MoH2Cp2 adsorbed on Mo(321) precovered with 6.6 CO per nm², 1.67 nm² surface supercell; rev-vdW-DF2 (remark: this method missed its lab check on clean surfaces; an adsorbate's ring lies on the surface, and has nearly left its metal); energy of adsorption (negative = exothermic): -3.55 eV
gaseous SO2I2, name: diiododioxosulfur; binary-encounter-Bethe (BEB) theory on G0W0 levels//ωB97X-D3(BJ) (remark: this method missed its lab check); maximum total electron ionization cross section σ_max: 15.6 Å²
B1 MgO, Zn_Mg, total magnetic moment 1 μB for q = +1 and 0 μB for q = 0; DD-r2SCAN; generalised configuration coordinate offset ΔQ between the +1 and 0 charge states: 1.19 amu^½ Å; max. atomic displacement, +1/0: 0.10 Å
Si3H8* → SiH3SiH2SiH2* + H* on Si-terminated NiSi2(111) with 15.6 Si/nm² preadsorbed, 1.15 nm² surface supercell; rev-vdW-DF2 (remark: this method missed its lab check on clean surfaces' barriers); activation energy from the adsorbed reactant: 0.75 eV; TS energy vs. gas-phase reactant: 0.30 eV; transition-state destabilisation relative to the clean surface, both energies referenced to the gas (positive = less stable): 0.09 eV